Simulation summary

[r2SCANh] Ca3PN (Pnma, No. 62): energy of formation = -1.24 eV per atom
[r²SCAN] Hf2Ru4BeAs (P4/mmm): net moment = 0.00 μB per atom